First-principles data

When a B adatom on bare MgO(100) is calculated with r2SCAN+rVV10 (remark: not checked against measurements), the E_ad, free-atom reference (negative for exothermic adsorption) is -2.682 eV.
When a lone Ni adatom on biaxially stretched single-layer WS₂ (3% tensile strain) is calculated with DFT (PBEsol) (remark: the same calculation in r2SCAN+rVV10 missed its lab check on metal adatoms), the E_ad, free-atom reference (negative for exothermic adsorption) is -3.904 eV.
When the Nb adatom on single-layer 1T-ZrS₂ is calculated with HSE06+D3(BJ)//r2SCAN+rVV10 (remark: the same calculation in r2SCAN+rVV10 missed its lab check on metal adatoms), the E_ad, free-atom reference (negative for exothermic adsorption) is -5.220 eV.
We ran HSE06+D3(BJ)//r2SCAN+rVV10 on a single Ni atom adsorbed on monolayer MoTe₂ (remark: the same calculation in r2SCAN+rVV10 missed its lab check on metal adatoms; the adatom is metastable, as it's lower once it enters or rearranges the surface) and found that its E_ad, free-atom reference (negative for exothermic adsorption) is -2.290 eV.
We ran r2SCAN+rVV10 on a single Ge adatom on bare β-Mo2N(001) (remark: not checked against measurements; the slab's magnetism may be an artefact) and found that its E_ad, free-atom reference (negative for exothermic adsorption) is -5.239 eV.
When the Fe adatom on single-layer 1T-SnS₂ is calculated with r2SCAN+rVV10 (remark: this method missed its lab check on metal adatoms), the E_ad, free-atom reference (negative for exothermic adsorption) is -3.698 eV.
When an isolated Ag adatom on F-covered Si(111) (F bound 1:1 to the top-layer Si atoms) is calculated with rev-vdW-DF2 (remark: the same calculation in r2SCAN+rVV10 missed its lab check on metal adatoms; an idealized termination), the E_ad, free-atom reference (negative for exothermic adsorption) is -0.484 eV.
When a Mg adatom on bare GaAs(110) is calculated with DFT (PBEsol) (remark: the same calculation in r2SCAN+rVV10 missed its lab check on metal adatoms), the E_ad, free-atom reference (negative for exothermic adsorption) is -1.524 eV.